[r2SCAN+rVV10] Cs₂AgLuCl₆ (space group Fm-3m): shortest Lu–Cl distance = 2.57 Å, shortest Ag–Cl distance = 2.70 Å, shortest Cs–Cl distance = 3.72 Å
[r²SCAN] WNi₉Sb₂ (space group P4/mmm): DOS at EF with SOC = 0.84 per eV per atom
[r²SCAN] SrMg2Cu2Sn2 (space group R-3m) (remark: metallic, and in good metals electrons carry most of the heat): B/G = 1.22, longitudinal wave velocity = 4.18 km/s, transverse sound velocity = 2.62 km/s, vm = 2.88 km/s, θD = 304 K, amorphous limit of the lattice thermal conductivity = 0.66 W/m·K
[r²SCAN] Pd₄BiAs₂ (space group P4₂/mnm): formation energy = -0.25 eV/atom
[r²SCAN] MnRh₄Al₃ (space group Pmmm): average net Bader charge per Mn atom = 0.84 e, average net Bader charge per Rh atom = -1.74 e, average net Bader charge per Al atom = 2.04 e
[r²SCAN] CsRbTiO3 (space group C2/c): energy spacing of the two uppermost valence bands = 0.07 eV
[r²SCAN] ScZrAl₂ (space group P4/mmm): imaginary part of the interband dielectric function at 3 eV = 14, imaginary part of the interband dielectric function at 5 eV = 9.7
[r²SCAN] CePdPb (space group P-62m): DOS at EF = 0.37 per eV per atom
[r²SCAN] LiNp₂F₈ (space group C2/m): μ_Np = 3.04 Bohr magnetons
[r²SCAN] Ca4IrSn8 (space group Pmm2): DOS at EF with SOC = 0.52 per eV per atom
[r2SCAN+rVV10 shifted to the HSE06 gap] RbNa(NH2)2 (space group Pnma): refractive index at 589 nm for light polarized along a = 1.64, refractive index for 589 nm light polarised parallel to the b-axis = 1.64, refractive index along the c axis at 589 nm = 1.65
[r²SCAN] HfTi₄N₄ (space group I4/m): ρλ product along the least favorable axis = 13.5 ×10⁻¹⁶ Ω m²
[r²SCAN] BaIn₃Ge₂ (space group C2/m): CIE L* = 82, CIELAB red-green coordinate a* = -1, CIELAB b* = -2, colour coordinate C* (CIELAB) = 2
[r2SCAN+U] YTiF₆ (space group Immm): net magnetization = 0.12 μ_B/atom
[r²SCAN] V₄NiGa (space group Cmmm): C_abs/V of a small sphere in water (400–700 nm) = 12 μm²/μm³, C_abs/V of a small sphere in water (700–1350 nm) = 4.2 μm²/μm³
[r2SCAN+U] MnInCl₂F (space group P4/mmm): average net Bader charge per Mn atom = 1.55 e, average net Bader charge per In atom = 0.83 e, average net Bader charge per Cl atom = -0.78 e, average net Bader charge per F atom = -0.83 e
[r2SCAN+U] NiMn₃Sn₂(PO₄)₆ (space group P1): 3d-projected electron count per Ni site in the occupied bands = 8.2, normalized first moment of the occupied Ni 3d projected density of states about the VBM = -3.26 eV, 3d-projected electron count per Mn site in the occupied bands = 5.0, normalized first moment of the occupied Mn 3d projected density of states about the VBM = -3.55 eV, 5s-projected electron count per Sn site in the occupied bands = 0.7, normalized first moment of the occupied Sn 5s projected density of states about the VBM = -9.50 eV
[r2SCAN+rVV10] KLiPa₂Se₅ (space group I4/mcm): magnetic polarization J = 0.10 T
[r2SCAN+rVV10] K3PmY2S6 (space group C2/m): electron m* (∥ b) = 0.52 m0, electron m* (∥ a) = 0.52 m0, effective electron mass along c* = 0.73 m0
[r²SCAN] MnNiRh₂ (space group I-4m2): net magnetization = 0.00 μ_B/atom
[r2SCAN+rVV10] Cs₃Tl₃CuBr₈ (space group C2/m): me* = 47.00 m0
[r²SCAN] LaScZn₂In₂ (space group P3m1): bulk modulus = 68 GPa
[r²SCAN] Ba₃Rh₆PtB₂ (space group R-3m): rhodium electric field gradient (Vzz) = -9.84 ×10²¹ V/m², η of the EFG at Rh = 0.43, boron electric field gradient (Vzz) = -0.59 ×10²¹ V/m², η of the EFG at B = 0.00, size of the B NMR quadrupolar coupling CQ = 0.575 MHz, highest-frequency B NQR line = 0.287 MHz
[r2SCAN+U] LaMgCrSnO₆ (space group Pc): fully spin-polarised energy range at the top of the valence band = 1.23 eV, opposite-spin CBM relative to the overall CBM = 0.44 eV
[r2SCAN+U+rVV10] CsCuMn₂I₈ (space group P-3): average net Bader charge per Cs atom = 0.83 e, average net Bader charge per Cu atom = 0.62 e, average net Bader charge per Mn atom = 1.15 e, average net Bader charge per I atom = -0.47 e
[r²SCAN] DyNi₂Si₂ (space group I4/mmm): imaginary part of the interband dielectric function at 3 eV = 9.8, imaginary part of the interband dielectric function at 5 eV = 7.9
[r2SCAN+rVV10] C₁₄H₄N₂O₈Zn₂ (space group P4₂/mnm): computed rate of change of the minimum vertical gap with the natural logarithm of volume = 0.90 eV, bulk modulus B = 31.5 GPa
[r²SCAN] Y₂NiGa₁₀ (space group I4/mmm): nearest-neighbour Ga–Ga distance = 2.38 Å, shortest Ni–Ga distance = 2.47 Å, shortest Y–Ga distance = 3.13 Å
[r²SCAN] BaAg₂BSe₄ (space group I-42m): silver electric field gradient (Vzz) = 7.04 ×10²¹ V/m², η of the EFG at Ag = 0.00, barium electric field gradient (Vzz) = -1.83 ×10²¹ V/m², η of the EFG at Ba = 0.00, size of the Ba NMR quadrupolar coupling CQ = 10.5 MHz, highest-frequency Ba NQR line = 5.23 MHz
[r²SCAN] HfCoIr (space group Imma): volume = 15.2 Å³/atom
[r²SCAN] Pr2WC2 (space group P42/mnm): CIE L* = 73, CIELAB red-green coordinate a* = 3, CIELAB b* = 3, colour coordinate C* (CIELAB) = 4
[r²SCAN] BaAu₂In₂ (space group C2/m): ρλ product along the least favorable axis = 19.8 ×10⁻¹⁶ Ω m²